- thermal ALD Ir on Ir(100) (precursor: IrCp(CO)2, reactant: O$_{2}$), doses: 10 Pa for 2 s then 100 Pa for 10 s, with 5 s purges: a mean-field microkinetic model on rev-vdW-DF2 (worse than guessing on published processes) (remark: this model missed its lab check; the precursor already loosens a ligand as it lands; the model has no sink for the precursor's carbon, so any that stays limits growth; etching; that may be false, as this functional puts deposition too far uphill; the outcome rests on a by-product's vapour pressure, which is very unsure; etching may be this functional's error) net Ir GPC at 400 °C -2.7 atoms/nm²